Computed values

Compound	System	Method	Remark	ΔETS relative to the clean surface (gas-phase reference for both) [eV]
reaction Mo(acac)3* + O* → Mo(acac)2* + CH3C(O)2CHC(CH3)O* on Mo(110) precovered with 6.8 O per nm²	1.75 nm² cell, acac: acetylacetonate	optB88-vdW//rev-vdW-DF2	the same calculation in rev-vdW-DF2 missed its lab check on clean surfaces' barriers; a lower path, on which other bonds change too, may exist; the clean surface's cell may differ in width; the clean surface's value is doubtful	1.85
SiH(CH3)3* dissociation into SiH(CH3)2* and CH3* on F-precovered Ir(111) (11.6 F/nm²)	1.03 nm² cell	rev-vdW-DF2	this method missed its lab check on clean surfaces' barriers; only an estimate, as no saddle converged; the clean surface's value is doubtful; it binds differently on the clean surface	-2.24
the reaction HCOOH* → HCOO* + H* on Rh(211) precovered with 1.7 (MeCp) per nm²	1.78 nm² cell	r²SCAN+rVV10//rev-vdW-DF2	the same calculation in rev-vdW-DF2 missed its lab check on clean surfaces' barriers; the layer has a lower arrangement that the search missed; the slab's lower magnetic state isn't used; the clean surface's cell may differ in width	-0.09
Ni(CH2CHCH2)2* decomposition to Ni(CH2CHCH2)(CH2CHCH)* + H* over Al/Ni-terminated NiAl(110) with 22.4 atoms/nm² of predeposited nickel	0.94 nm² cell	r²SCAN+rVV10//rev-vdW-DF2	the same calculation in rev-vdW-DF2 missed its lab check on clean surfaces' barriers; the surface itself rearranges; may include the slab's own magnetism; it binds differently on the clean surface	-2.07
N2H4(ads) → NH2NH(ads) + H(ads) on Ru(10-15) with 0.6 nm⁻² of preadsorbed para-cymene	1.69 nm² cell, cymene: p-cymene	RPBE//rev-vdW-DF2	the search may have missed a lower arrangement of the layer; the clean surface's cell may differ in width	0.17
SiH2I2* → SiH2I* + I* over Si-terminated C54-TiSi2(111) in the presence of 5.9 I per nm²	1.36 nm² cell	RPBE//rev-vdW-DF2	the layer has a lower arrangement that the search missed; the surface itself rearranges; the clean surface was searched harder than the layer; it binds differently on the clean surface	2.03
elementary step SiH2I2* → SiHI2* + H* on CoSi2(111) (Si termination) with 1,4-diisopropyl-1,4-diazabutadiene pre-adsorbed at 0.7 per nm²	1.49 nm² cell, iPr-dad: 1,4-diisopropyl-1,4-diazabutadiene	optB88-vdW//rev-vdW-DF2	the same calculation in rev-vdW-DF2 missed its lab check on clean surfaces' barriers; the saddle is mainly another motion than the bond's breaking; the clean surface's cell may differ in width; the clean surface's value is doubtful	-0.12
reaction Ni(dmap)2* → Ni(dmap)* + dmap* on Ni/Si-terminated NiSi(111) precovered with 2.6 H per nm²	1.54 nm² cell, dmap: 1-dimethylamino-2-propoxide	optB88-vdW//rev-vdW-DF2	the same calculation in rev-vdW-DF2 missed its lab check on clean surfaces' barriers; the clean surface was searched harder than the layer	0.78